Crystal & Theory & Remark & Result \\
\hline
Zn$_{0.625}$Cd$_{0.375}$S$_{0.5625}$Se$_{0.4375}$–GaAs$_{0.6875}$P$_{0.3125}$ heterointerface, coherently strained to (110)-oriented GaAs & HSE06+SOC & this method failed a lab check: barrier for electrons & conduction band offset of GaAs$_{0.6875}$P$_{0.3125}$ with respect to Zn$_{0.625}$Cd$_{0.375}$S$_{0.5625}$Se$_{0.4375}$ 0.308 eV \\
KNb$_{0.5}$Sb$_{0.5}$O$_{3}$–Ba$_{0.5}$Sr$_{0.5}$Zr$_{0.25}$Sn$_{0.75}$O$_{3}$ heterointerface, coherently strained to (001)-oriented KNbO$_{3}$ & a dielectric-dependent hybrid+SOC & this method failed a lab check: barrier for electrons & conduction band offset of Ba$_{0.5}$Sr$_{0.5}$Zr$_{0.25}$Sn$_{0.75}$O$_{3}$ with respect to KNb$_{0.5}$Sb$_{0.5}$O$_{3}$ 0.787 eV \\
In$_{0.1875}$Al$_{0.8125}$As$_{0.1875}$Sb$_{0.8125}$–In$_{0.3125}$Al$_{0.6875}$As$_{0.25}$Sb$_{0.75}$ heterointerface, coherently strained to (001)-oriented GaSb & HSE06+SOC & - & conduction band offset of In$_{0.3125}$Al$_{0.6875}$As$_{0.25}$Sb$_{0.75}$ with respect to In$_{0.1875}$Al$_{0.8125}$As$_{0.1875}$Sb$_{0.8125}$ -0.114 eV; valence band offset of In$_{0.1875}$Al$_{0.8125}$As$_{0.1875}$Sb$_{0.8125}$ with respect to In$_{0.3125}$Al$_{0.6875}$As$_{0.25}$Sb$_{0.75}$ -0.0510 eV; calculated bandgap of In$_{0.1875}$Al$_{0.8125}$As$_{0.1875}$Sb$_{0.8125}$ 1.46 eV; calculated bandgap of In$_{0.3125}$Al$_{0.6875}$As$_{0.25}$Sb$_{0.75}$ 1.29 eV \\
CdCl2 on CdPSe3 & r²SCAN+rVV10 with HSE06 band edges & - & conduction band offset of CdCl$_{2}$ with respect to CdPSe$_{3}$ 0.263 eV \\
Fm$\bar{3}$m Na$_{2}$S(111)/P4$_{2}$/mnm SnO$_{2}$(100) stack, lattice match 2 & r²SCAN+rVV10 with HSE06 band edges & - & valence band offset of Na$_{2}$S with respect to SnO$_{2}$ 2.60 eV; conduction band offset of Na$_{2}$S with respect to SnO$_{2}$ 3.33 eV \\
bilayer with HfSe$_{2}$ on top of MoTe$_{2}$ & r²SCAN+rVV10 with HSE06 band edges & this method failed a lab check: barrier for holes & valence band offset of MoTe$_{2}$ with respect to HfSe$_{2}$ 0.716 eV \\
Fm-3m Cu(111) on Fm-3m K2Se(111), fit 2 & r²SCAN+rVV10 & - & shortest distance across the interface 2.53 Å; interfacial dipole shift 4.17 eV \\
CaSnO$_{3}$–YScO$_{3}$ heterointerface, coherently strained to (001)-oriented Ba$_{0.5}$Sr$_{0.5}$TiO$_{3}$ & a dielectric-dependent hybrid+SOC & this method failed a lab check: barrier for electrons & conduction band offset of YScO$_{3}$ with respect to CaSnO$_{3}$ 2.60 eV \\
Fm$\bar{3}$m Ag(111)/C2/c Nb$_{2}$O$_{5}$(100) junction & r²SCAN+rVV10 & - & shortest distance across the interface 2.38 Å; interfacial dipole shift -0.253 eV \\
P6$_{3}$mc CdBr$_{2}$(0001) [4H polytype]/P$\bar{3}$1m CaSb$_{2}$O$_{6}$(10$\bar{1}$1) junction & r²SCAN+rVV10 & - & interface separation energy 0.235 J/m^2; shortest distance across the interface 2.94 Å; interfacial dipole shift -0.337 eV \\
Pmc2$_{1}$ InGaN$_{2}$(100) [wurtzite (11-20)]/I$\bar{4}$2d CuAlS$_{2}$(101) junction & r²SCAN+rVV10 & - & interface separation energy 1.39 J/m^2; shortest distance across the interface 1.84 Å; interfacial dipole shift -0.906 eV \\
AgTe homobilayer & r²SCAN+rVV10 & this method failed a lab check: work of separation & separation work 0.375 J/m^2 \\
bilayer with MoTe$_{2}$ on top of In2Se3-oct & r²SCAN+rVV10 & unreliable, as it has next to no gap & areal binding energy 15.7 meV/Å^2; van der Waals gap 3.66 Å; dipole-induced potential step at the interface -0.559 eV \\
amorphous Al0.7Ti0.3O1.65 on GaN & r²SCAN with hybrid band edges & a learned potential made the glass & valence band offset of GaN with respect to Al$_{0.7}$Ti$_{0.3}$O$_{1.65}$ 1.26 eV \\
Pm$\bar{3}$m NdB$_{6}$(111)/P$\bar{6}$m2 MoC(10$\bar{1}$1) junction, lattice match 2 & r²SCAN+rVV10 & - & interface separation energy 2.71 J/m^2; shortest distance across the interface 1.65 Å; contact potential difference Φ(NdB$_{6}$) − Φ(MoC) 0.144 eV \\
bilayer with GaS on top of MoTeSe & r²SCAN+rVV10 with HSE06 band edges & this method failed a lab check: barrier for holes & valence band offset of MoTeSe with respect to GaS 1.06 eV \\